Formula; Case; Theory; Shortest nonbonded distance from adsorbate Se to surface F [Å]; Largest change in Se-H bond length on adsorption [Å]
H2Se on fluorinated α-Al2O3(0001) with 15.3 bridging F/nm²; 0.73 intact molecules per nm²; r²SCAN+rVV10; 3.62; 0.001